Calculated properties

1. clean β-Si3N4(0001) surface, C atom (in CH3; bonded to 3 H, and to Si of the surface) of reacted CH4 (split into CH3 (on Si) and H (on N)), 0.67 nm⁻² coverage: r2SCAN ΔSCF on r2SCAN+rVV10 geometries (remark: not checked against measurements; the surface is metastable, as it has a lower form; other products may be lower) core-level C 1s binding-energy shift (relative to C bonded to 4 H in gaseous CH4) -1.76 eV, initial-state part of the C 1s shift (relative to C bonded to 4 H in gaseous CH4) 0.27 eV, final-state (screening) part of the C 1s shift (relative to C bonded to 4 H in gaseous CH4) -2.03 eV
2. reactant complex (RC) for gas-phase formation of MoH(OSi(CH3)(OSiH3)2)(CO)5 from Mo(CO)5 and Si(OH)(CH3)(OSiH3)2, singlet; second reactant: a molecular model of a silanol beside a methyl; surface modeled: a low-k organosilicate: ωB97M-V//ωB97X-D3(BJ) (remark: not checked against measurements) enthalpy at 298 K relative to the separated reactants -89.5 kJ/mol
3. gas-phase formation of RhH(CH2CHCH2)2 and SiHCl2CH2CHCH2 from Rh(CH2CHCH2)3 and SiH2Cl2 via ligand exchange: ωB97M-V//ωB97X-D3(BJ) (remark: not checked against measurements) reaction enthalpy at 298 K 5.3 kJ/mol, Gibbs energy of reaction at 100 °C and 1 bar -7.8 kJ/mol, Gibbs energy of reaction at 200 °C and 1 bar -10.5 kJ/mol, Gibbs energy of reaction at 300 °C and 1 bar -13.2 kJ/mol, Gibbs energy of reaction at 400 °C and 1 bar -15.7 kJ/mol
4. SiC in P63mc, Hf on Si's site at the quadruple Shockley stacking fault (4,4) on (0001), 4H polytype, Zhdanov numbers counted towards the Si face, charge 0, relative to its cubic site in the bulk: HSE06 on r2SCAN geometries (VASP) (remark: not checked against measurements) site energy (0.9 Å from the fault's middle towards the anion face, in hexagonal stacking) 0.216 eV, site energy (1.6 Å from the fault's middle towards the cation face, in cubic stacking) 0.011 eV
5. zirconium-doped HfO2 in the polar Pca2_1 phase, Zr on 50% of cation sites, at zero stress, single quasirandom Hf16Zr16O64 supercell without domain walls, tensor axes: 1 long axis, 3 along P (P = 0 in fluorite): DFT (r2SCAN) (remark: not checked against measurements) elastic constant C44 92 GPa, elastic constant C55 89 GPa, elastic constant C66 130 GPa
6. reaction SiCl* + H* → HCl* + Si* on Cu(111): RPBE//rev-vdW-DF2 (remark: only an estimate, as no saddle converged) activation barrier from the separately adsorbed reactants 1.60 eV
7. Si, H_i-Au_Si associate, charge +1, C1 symmetry, local vibrational mode: the 2nd highest of 2, mainly a stretch of Si-H: DFT (r2SCAN) (remark: a nearby empty level may soften the modes too much; less sure, as it changed much in a smaller cell; rough, as the stretch pulls hard on its neighbours) harmonic wavenumber 1163 cm-1, harmonic wavenumber (D in place of the defect's H) 843 cm-1, harmonic wavenumber (³⁰Si in place of ²⁸Si at a Si 1.67 Å from the defect's H) 1161 cm-1
8. atomic F adsorbed on Al-terminated RuAl(100) precovered with 11.2 F per nm², 1.07 nm² cell: rev-vdW-DF2 (remark: this method missed its lab check on clean surfaces; the surface itself rearranges; the layer rearranges into a higher form than its reference, and a lower one may exist) adsorption energy (negative if bound) -5.03 eV, change in adsorption energy from the clean surface (positive if weaker) 0.90 eV
9. reaction Ru(PhEt)(chd)* → Ru(PhEt)* + chd* on Ru(0001) precovered with 7.5 NH per nm², 1.59 nm² cell, PhEt: ethylbenzene, chd: 1,3-cyclohexadiene: harmonic transition-state theory on RPBE//rev-vdW-DF2 (remark: DFT didn't follow the whole path; may be too fast, as any rise to the separated fragments isn't counted; the reactant is unbound in this method, so this means little) log10 of the forward rate constant in s⁻¹ (200 °C) -20.7, log10 of the forward rate constant in s⁻¹ (300 °C) -14.9, log10 of the forward rate constant in s⁻¹ (400 °C) -10.8
10. freestanding (001)-oriented rutile TiO2 (P42/mnm) film 10 cation layers thick, 2×2 cell, with 2 × (O replaced by 2 F) on each face per 84 Å² cell: one-shot HSE06 on r2SCAN+rVV10 orbitals and geometries (remark: not checked against measurements; one-shot gaps come out too wide in this compound; the k-mesh can miss a band edge) electron affinity (mean of both faces) 4.32 eV, computed band gap (counting any surface states) 4.2 eV
11. dissociation of adsorbed Al(CH3)2Cl into adsorbed Al(CH3)Cl and CH3 on Cu-precovered, Al-terminated θ-CuAl2(001) (21.9 Cu/nm²), surface cell area 1.46 nm²: RPBE//rev-vdW-DF2 (remark: the layer has a lower arrangement that the search missed; the barrier may be too high, as the path starts above the reactants' lowest state; the surface itself rearranges; counts from the reactant's rearranged layer; the top may be too high, as its layer is in a higher form than the reactant's; the layer is metastable) energy of the transition state relative to the gas-phase reactant 0.48 eV, energy of the transition state less that on the clean surface, both relative to the gas 0.61 eV
12. pristine NiAl(110), C atom (bonded to 3 H and N; C-N 1.44 Å) of intact adsorbed Al(NMe2)3, 1.08 nm⁻² coverage: r2SCAN on r2SCAN+rVV10 geometries (remark: the hole is probably overscreened in this small cell) Bader charge of C (with the core hole, counting its charge) -0.74 e, adsorbate's gain of Bader electrons with the core hole (which overstates the charge transfer) 0.40
13. the gas-phase dissociative ionization e⁻ + AsCl2(SH) → AsCl2 + SH⁺ + 2 e⁻: r2SCAN-D4//ωB97X-D3(BJ) (remark: not checked against measurements) thermochemical threshold energy at 0 K 12.81 eV
14. dissociative attachment process e + MoHF → F + MoH⁻ in the gas phase: CCSD(T)//ωB97X-D3(BJ) (remark: not checked against measurements; a ground state's spin is unsure; spin-contaminated) thermochemical threshold energy at 0 K 4.44 eV
15. gas-phase formation of PtHCl(CO)2 and SiCl(CH3)3 from PtCl2(CO)2 and SiH(CH3)3 via ligand exchange: ωB97X-D3(BJ) reaction entropy at 298 K and 1 bar 12.6 J/(mol K), zero-point contribution to the reaction enthalpy 0.4 kJ/mol
16. the gas-phase dissociation RuCl3(OH)⁺ → RuCl3 + OH⁺: ωB97M-V//ωB97X-D3(BJ) (remark: not checked against measurements) dissociation energy at 0 K 5.93 eV